Simulation summary

Crystal, Space group, Functional, Result
GaNi2Si3, "C2221, #20", r²SCAN, Ni 3d projected DOS at the Fermi level (states/eV per Ni atom) 0.13; Ga 4s projected DOS at the Fermi level (states/eV per Ga atom) 0.027; Ga 4p projected DOS at the Fermi level (states/eV per Ga atom) 0.10; Si 3p projected DOS at the Fermi level (states/eV per Si atom) 0.12
Al2Pt5Y, "I4/mmm, #139", r²SCAN, shear modulus of elasticity 74.1 GPa; elastic modulus 197 GPa; Poisson's ratio 0.33; volumetric mass density 14.7 g/cc; bulk modulus of elasticity 190 GPa; universal anisotropy index (5G_V/GR + KV/KR − 6) 0.17
1212-type Cu2YSr2TlO7, -, r2SCAN+U, per-atom electron population of the occupied Cu(3d) states 9.2; VBM-referenced center of mass of the occupied Cu 3d partial DOS -3.86 eV; per-atom electron population of the occupied O(2p) states 5.1; VBM-referenced center of mass of the occupied O 2p partial DOS -2.55 eV
Ru3La2, "Cmce, #64", HSE06, calculated E_gap 0.00 eV
CuIrRh, "P4/nmm, #129", r²SCAN, ε2^inter(3 eV) 15; ε2^inter(5 eV) 5.6
Zr4ZnSnC2, P-6m2, r²SCAN, real part of the dielectric function at 633 nm -1.1; imaginary permittivity ε″ at 633 nm 18
Ba4HF24P3, "P-1, #2", r²SCAN, per-atom electron population of the occupied Ba(5p) states 5.9; VBM-referenced center of mass of the occupied Ba 5p partial DOS -8.88 eV; per-atom electron population of the occupied P(3p) states 0.8; VBM-referenced center of mass of the occupied P 3p partial DOS -6.89 eV; per-atom electron population of the occupied H(1s) states 0.3; VBM-referenced center of mass of the occupied H 1s partial DOS -5.44 eV
Pb2Cu7As6O24, "P-1, #2", r2SCAN+U, E_f -1.27 eV/atom
PdCo4Hf, "F-43m, #216", r²SCAN, DOS(EF) 1.07 per eV per atom
Ga4InBa2Ge3, "P-4m2, #115", r²SCAN, real part of the dielectric function at 633 nm 3.7; imaginary permittivity ε″ at 633 nm 23
TaPuBa2O6, "Fm-3m, #225", r²SCAN, "m*_DOS (electrons) 1.4 m₀; conduction-band effective DOS at 300 K 4e+19 per cm³; energy difference from the first conduction band to the next with the same spin 0.00 eV; energy separation to the opposite-spin conduction band minimum 0.34 eV; m*_DOS,h 40 m₀; NV (300 K) 6.3e+21 per cm³"
Ca6Mg2N, Fm-3m, r²SCAN, real part of the dielectric function at 633 nm -5.9; imaginary permittivity ε″ at 633 nm 7.4
Nb2TmRb3O8, "P-3m1, #164", r²SCAN, electron effective mass m* 1.10 m₀
CoTiSi, "P-62m, #189", r²SCAN, DOS(EF) 0.39 per eV per atom
AlMo4, "I4/m, #87", r²SCAN, interband ε2 averaged over 800–2500 nm 44
Ba2Mg4AlGe3, P-4m2, r²SCAN, "Drude plasma energy ħΩ_p 3.52 eV; rms band velocity at the Fermi level 5.99 ×10⁵ m/s; ρλ 29.5 ×10⁻¹⁶ Ω m²; ħω_p,min 0.85 eV; maximum plasma energy ħω_p 4.27 eV; ρ0λ along the best axis 20.7 ×10⁻¹⁶ Ω m²"
Au3NiSc4, "P4/mmm, #123", r²SCAN, real part of the dielectric function at 633 nm -1.7; imaginary permittivity ε″ at 633 nm 6.0
ZrHfB4, "Pmmm, #47", r²SCAN, "absorption cross section per particle volume (C_abs/V) for a small sphere immersed in water, 400 to 700 nm 14 μm²/μm³; absorption cross section per particle volume (C_abs/V) for a small sphere immersed in water, 700 to 1350 nm 4.7 μm²/μm³"
Al2Ba3Si2, "Immm, #71", r²SCAN, E_f -0.46 eV/atom
Zn3Fe3As4O16, "P21/c, #14", r2SCAN+U, C46 -5.7 GPa
C23H32O6, P1, r2SCAN+rVV10, ΔE(VB1–VB2) 0.10 eV
AuRh2Y, "P4/mmm, #123", r²SCAN, real part of the dielectric function at 633 nm 3.1; imaginary permittivity ε″ at 633 nm 18
Sn2LiSbTe4, "P2/m, #10", r2SCAN+rVV10, calculated E_gap 0.00 eV
Ba3SrSb3, P213, r2SCAN+rVV10, Sr–Sb nearest-neighbor distance 3.42 angstrom; Ba–Sb nearest-neighbor distance 3.45 angstrom
AlCu3Pd4, "I4/mmm, #139", r²SCAN, Pd–Al nearest-neighbor distance 2.58 angstrom; Pd–Cu nearest-neighbor distance 2.58 angstrom
C12H22N4, "P-1, #2", r2SCAN+rVV10, "m*_DOS (electrons) 4.2 m₀; conduction-band effective DOS at 300 K 2.1e+20 per cm³; gap to the next-higher conduction band 0.80 eV; hole effective mass mh* 3.4 m₀; m*_DOS,h 5.6 m₀; NV (300 K) 3.3e+20 per cm³"
Ga3V5, "I4/mcm, #140", r²SCAN, B0 132 GPa
Sn4Au3CuCa2, "P-4m2, #115", r²SCAN, width of the hyperbolic region 0.00 eV; interband ε2 averaged over 800–2500 nm 25
Mo2VTi2, "R-3m, #166", r²SCAN, NN Mo–Mo separation 2.60 angstrom; Ti–Mo nearest-neighbor distance 2.66 angstrom; V–Mo nearest-neighbor distance 2.73 angstrom
N2H8PdCl6, "P21/c, #14", r2SCAN+rVV10, electric field gradient Vzz at N 0.144 ×10²¹ V/m²; EFG asymmetry (N) 0.90; modulus of the nitrogen nuclear quadrupole coupling e²Qq/h 0.071 MHz; highest NQR transition frequency for N 0.069 MHz
Al2EuTe4, "P4/nbm, #125", r2SCAN+rVV10, spin splitting between the valence band edges 1.39 eV; energy separation between the spin-up and spin-down conduction band minima 0.13 eV
AgMg3Sc2, "Pmm2, #25", r²SCAN, Sc 3d projected DOS at the Fermi level (states/eV per Sc atom) 1.54; Ag 4d projected DOS at the Fermi level (states/eV per Ag atom) 0.063